| Formula | Space group | Method | Lowest optical phonon at the zone centre (negative if imaginary) [cm⁻¹] |
|---|---|---|---|
| cadmium germanium nitride (CdGeN₂) | No. 166 | PET-OMAD-S (machine-learned potential) | 40.82 |